First-principles data

- ZrAl2S5 [I41/amd]: r2SCAN+rVV10 formation energy from the elements -1.4 eV per atom
- BiNaO2 [C2/c]: r2SCAN formation energy from the elements -1.5 eV per atom
- ordered Ge0.625Si0.375O2 [Cmmm]: HSEsol formation energy from the elements -2.2 eV per atom
- AlFe2MnY4O12 [P21/c]: r2SCAN formation energy from the elements -3.1 eV per atom
- Y10TiB16O3 [P-3m1]: r2SCAN formation energy from the elements -1.2 eV per atom
- TaMgBaN3 [P21/c], NSP calculation: r2SCAN formation energy from the elements -1.3 eV per atom
- SnMoO3 [P21/c]: r2SCAN+rVV10 formation energy from the elements -1.8 eV per atom
- SrCa4Si2 [C2/c]: r2SCAN formation energy from the elements -0.4 eV per atom
- Sr3NiZn2Sb4 [P21/m]: r2SCAN formation energy from the elements -0.7 eV per atom
- Ag2HfIrO5 [P42/mcm]: r2SCAN formation energy from the elements -1.3 eV per atom
- lithium tetraiodoindate [P21/c]: r2SCAN+rVV10 formation energy from the elements -0.9 eV per atom
- BeMgO2 [Pna21]: r2SCAN formation energy from the elements -2.9 eV per atom